{"formula": "Cd4Hg2Se2TeS3", "sg": "C2", "xc": "HSE", "maximum phonon frequency at Γ (simulation cell) [cm-1]": 267.7, "ΔE_mix vs. Imm2 Cd2HgSeTe2 and Imm2 Cd2HgSeS2 [meV atom⁻¹]": 18.94}
{"formula": "YLuH4S4Cl2", "sg": "Pm", "xc": "r²SCAN", "maximum phonon frequency at Γ (simulation cell) [cm-1]": 2673, "ΔE_mix vs. P21/m LuH2S2Cl and P21/m YH2S2Cl [meV atom⁻¹]": 1.167}
{"formula": "YMnFeAl2C", "sg": "Pmmm", "xc": "HSE", "remark": "doubtful", "maximum phonon frequency at Γ (simulation cell) [cm-1]": 584.4}
{"formula": "Sr2CdB2O6", "sg": "C2/m", "xc": "r²SCAN", "maximum phonon frequency at Γ (simulation cell) [cm-1]": 1267}
{"formula": "HfTi2S6", "sg": "C2/m", "xc": "rVV10", "maximum phonon frequency at Γ (simulation cell) [cm-1]": 346.2}
{"formula": "La5YMo2O12", "sg": "P1", "xc": "GGA-PBEsol", "remark": "not the ground state", "maximum phonon frequency at Γ (simulation cell) [cm-1]": 556.2, "ΔE_mix vs. R-3 Y3MoO6 and R-3 La3MoO6 [meV atom⁻¹]": 5.109}
{"formula": "tetragonal CoFe", "xc": "MEAM (force field)", "maximum phonon frequency at Γ (simulation cell) [cm-1]": 277.8}
{"formula": "ZnInAlSe2S2", "sg": "C2", "xc": "LDA", "maximum phonon frequency at Γ (simulation cell) [cm-1]": 439.0}
{"formula": "Na2MgZnSb2", "sg": "P-4m2", "xc": "HSE", "maximum phonon frequency at Γ (simulation cell) [cm-1]": 251.9}
{"formula": "Cu2SnSTeSe", "sg": "P2_1", "xc": "GGA-PBEsol", "maximum phonon frequency at Γ (simulation cell) [cm-1]": 289.2, "ΔE_mix vs. Cmc21 Cu2SnSSe2 and Cmc21 Cu2SnSTe2 [meV atom⁻¹]": 4.205}
{"formula": "ordered Hg0.25Zn0.75Se0.25Te0.25S0.5", "sg": "Pmm2", "xc": "r²SCAN", "maximum phonon frequency at Γ (simulation cell) [cm-1]": 306.8, "ΔE_mix vs. Pmm2 HgZn3SeTe3 and Pmm2 HgZn3SeS3 [meV atom⁻¹]": 19.90}
{"formula": "HgIn2Te4", "sg": "P-42m", "xc": "HSE12", "maximum phonon frequency at Γ (simulation cell) [cm-1]": 180.0}
{"formula": "KRb2Cu3As2", "sg": "R-3m", "xc": "HSE", "maximum phonon frequency at Γ (simulation cell) [cm-1]": 279.1}
{"formula": "CaMg5Se6", "sg": "Cm", "xc": "r²SCAN", "maximum phonon frequency at Γ (simulation cell) [cm-1]": 297.4, "ΔE_mix vs. F-43m MgSe and F-43m CaSe [meV atom⁻¹]": 15.64}
{"formula": "ordered Sn0.25Si0.25Ge0.5", "sg": "P-4m2", "xc": "GFN1-xTB (tight binding)", "maximum phonon frequency at Γ (simulation cell) [cm-1]": 333.5, "ΔE_mix vs. F-43m SiGe and F-43m SnGe [meV atom⁻¹]": -32.04}
{"formula": "ordered ScOI0.5Br0.5", "sg": "C2/m", "xc": "rVV10", "maximum phonon frequency at Γ (simulation cell) [cm-1]": 568.7}